compound, symmetry, case, theory, remark, result
AgSO3F, P21, p-type transport, HSE06 with spin–orbit coupling, -, highest power factor over relaxation time (300 K) 9.2 ×10¹⁰ W/(m K² s); highest power factor over relaxation time (600 K) 12 ×10¹⁰ W/(m K² s); highest power factor over relaxation time (900 K) 11 ×10¹⁰ W/(m K² s)
ordered Mg0.5Cd0.5Se, P-4m2, mobile electrons, r2SCAN with spin–orbit coupling, -, highest power factor over relaxation time (300 K) 1.7 ×10¹⁰ W/(m K² s); highest power factor over relaxation time (600 K) 4.6 ×10¹⁰ W/(m K² s); highest power factor over relaxation time (900 K) 8.2 ×10¹⁰ W/(m K² s)
molybdomenite (PbSeO3), -, mobile electrons, r2SCAN with spin–orbit coupling, -, "highest power factor over relaxation time (with a coefficient of at least 100 microvolt per K, 600 K) 10 ×10¹⁰ W/(m K² s)"
BaYCuTeSe2, Cmcm, p-type transport, r2SCAN with spin–orbit coupling, "The undoped crystal's own electrons and holes change the coefficient by 10 μV/K or more up to 10¹⁸ per cm³ at 900 K, and the second set's often at heavier doping and lower temperature too. Those values hang on the gap, and on giving electrons and holes the same relaxation time. r2SCAN usually makes a gap too narrow. HSE06 gives these bands a gap of 1.32 eV", highest power factor over relaxation time (300 K) 4.4 ×10¹⁰ W/(m K² s); highest power factor over relaxation time (600 K) 12 ×10¹⁰ W/(m K² s); highest power factor over relaxation time (900 K) 21 ×10¹⁰ W/(m K² s)
NaScS2, R-3m, mobile electrons, r2SCAN with spin–orbit coupling, -, highest power factor over relaxation time (300 K) 15 ×10¹⁰ W/(m K² s); highest power factor over relaxation time (600 K) 43 ×10¹⁰ W/(m K² s); highest power factor over relaxation time (900 K) 74 ×10¹⁰ W/(m K² s)
BaAg2SiTe2Se2, C2, holes, HSE06 with spin–orbit coupling, -, highest power factor over relaxation time (300 K) 2.6 ×10¹⁰ W/(m K² s); highest power factor over relaxation time (600 K) 7.1 ×10¹⁰ W/(m K² s); highest power factor over relaxation time (900 K) 13 ×10¹⁰ W/(m K² s)
Cs2SnI6, Fm-3m, holes, HSE06 with spin–orbit coupling, -, "highest power factor over relaxation time (with a coefficient of at least 100 microvolt per K, 300 K) 7.0 ×10¹⁰ W/(m K² s)"
Zn2Sn2As3N, C2, p-type transport, r2SCAN with spin–orbit coupling, "The undoped crystal's own electrons and holes change the coefficient by 10 μV/K or more up to 10¹⁹ per cm³ at 300 K, up to 10²⁰ at 600 K and up to 10²⁰ at 900 K, and the second set's often at heavier doping and lower temperature too. Those values, of which some even have their sign reversed, hang on the gap, and on giving electrons and holes the same relaxation time. r2SCAN usually makes a gap too narrow. HSE06 gives these bands a gap of 0.27 eV", "highest power factor over relaxation time (with a coefficient of at least 100 microvolt per K, 300 K) 6.8 ×10¹⁰ W/(m K² s); highest power factor over relaxation time (with a coefficient of at least 100 microvolt per K, 600 K) 34 ×10¹⁰ W/(m K² s)"